According to PBE, tetragonal Sn₂BiNbO₆ in P4/mmm, No. 123 has a lowest optical phonon at the zone centre (negative if imaginary) of -236.7 cm⁻¹.
According to MACE-MPA-0 (machine-learned potential), trigonal HgPbSe₂ in P3m1, No. 156 has a lowest optical phonon at the zone centre (negative if imaginary) of 16.16 cm⁻¹.
At the r2SCAN+rVV10 level, RbKAl2H8 in Cmmm shows a lowest optical phonon at the zone centre (negative if imaginary) of 40.29 cm⁻¹.
According to r2SCAN, orthorhombic SnO₂ (stannic oxide) in Pbcn, No. 60 (same cell size and shape as TiO₂) has a lowest optical phonon at the zone centre (negative if imaginary) of 77.79 cm⁻¹.
At the GFN1-xTB (tight binding) level, cubic ordered AlSb₀.₂₅P₀.₇₅ in P4̄3m, No. 215 (uniaxially strained by +2% along [001], zero transverse strain) shows a lowest optical phonon at the zone centre (negative if imaginary) of 78.39 cm⁻¹.
According to PBEsol, cubic YSn₃ in Fm3̄m, No. 225 has a lowest optical phonon at the zone centre (negative if imaginary) of 75.76 cm⁻¹.
According to PBEsol, trigonal Mg₃SSeTe in P3m1, No. 156 has a lowest optical phonon at the zone centre (negative if imaginary) of 22.60 cm⁻¹, a mean electronic relative permittivity of 4.977 and a long-wavelength refractive index (mean over directions) of 2.231.
According to PBEsol, hcp aluminum (shear strain of +3% between the [11̄00] and [112̄0] directions) has a lowest optical phonon at the zone centre (negative if imaginary) of 145.5 cm⁻¹.
According to optB88-vdW, CdI2-type platinum diselenide has a lowest optical phonon at the zone centre (negative if imaginary) of 159.7 cm⁻¹.
At the WC level, orthorhombic FePd₃ in Pmmm, No. 47 shows a lowest optical phonon at the zone centre (negative if imaginary) of 95.37 cm⁻¹.
At the MACE-MPA-0 (machine-learned potential) level, rhombohedral ordered Cd₀.₅Zn₀.₅Te in R3m, No. 160 shows a lowest optical phonon at the zone centre (negative if imaginary) of 32.09 cm⁻¹.
According to PBEsol, TaNbP2 in Pc has a lowest optical phonon at the zone centre (negative if imaginary) of 136.6 cm⁻¹.
According to MACE-MPA-0 (machine-learned potential), Ba2TiNbO6 in P4/mmm has a lowest optical phonon at the zone centre (negative if imaginary) of -98.62 cm⁻¹.
According to SevenNet-l3i5 (machine-learned potential), orthorhombic Ti₂MoN₃ in Immm, No. 71 has a lowest optical phonon at the zone centre (negative if imaginary) of -108.3 cm⁻¹.
At the r2SCAN level, CuPt-ordered InP₀.₅As₀.₅ in R3m, No. 160 ([0001] axis strained uniaxially by -1%) shows a lowest optical phonon at the zone centre (negative if imaginary) of 48.40 cm⁻¹.
At the PET-OMat-S (machine-learned potential) level, tetragonal Cd₂Co₃Ni₃C₂ in P4̄m2, No. 115 shows a lowest optical phonon at the zone centre (negative if imaginary) of 91.24 cm⁻¹.
At the PBE level, K3NaCr2O8 in P-3m1 (-3% uniaxial strain along [0001]) shows a lowest optical phonon at the zone centre (negative if imaginary) of 26.45 cm⁻¹, a mean electronic relative permittivity of 2.750, a long-wavelength refractive index (mean over directions) of 1.658 and a birefringence (extraordinary less ordinary index) of 0.019. Experiment gives unstrained K3NaCr2O8 (hexagonal, P-3m1) a refractive index of 1.7361 (at 589 nm, along c).
According to SevenNet-0 (machine-learned potential), tetragonal Cr₂Tl in I4/mmm, No. 139 has a lowest optical phonon at the zone centre (negative if imaginary) of 85.59 cm⁻¹.
According to MACE-MPA-0 (machine-learned potential), orthorhombic YNbO₄ (yttrium niobate) in Pmc2₁, No. 26 has a lowest optical phonon at the zone centre (negative if imaginary) of 84.01 cm⁻¹.
According to PBE, hexagonal GaN (gallium(III) nitride) in P6₃/mmc, No. 194 has a lowest optical phonon at the zone centre (negative if imaginary) of -48.30 cm⁻¹ and a mean electronic relative permittivity of 9.464. Experimentally, GaN (hexagonal, P63mc) has an electronic permittivity of 5.35 (298 K).
At the LDA level, tetragonal Ti₂Ag in I4/mmm, No. 139 ([110] axis strained uniaxially by +1.5%) shows a lowest optical phonon at the zone centre (negative if imaginary) of 131.6 cm⁻¹.
At the PBE+D3(BJ) level, orthorhombic ZrNBr (zirconium nitride bromide) in Pmmn, No. 59 (same cell size and shape as ZrNI) shows a lowest optical phonon at the zone centre (negative if imaginary) of 43.97 cm⁻¹, a mean electronic relative permittivity of 5.232 and a long-wavelength refractive index (mean over directions) of 2.288.
At the PBE level, luzonite-type In₀.₇₅Ga₀.₂₅As in P4̄3m, No. 215 (remark: doubtful) shows a lowest optical phonon at the zone centre (negative if imaginary) of 51.03 cm⁻¹.
According to MACE-MPA-0 (machine-learned potential), Fe3Co3Pt2 in Pmmm has a lowest optical phonon at the zone centre (negative if imaginary) of 92.33 cm⁻¹.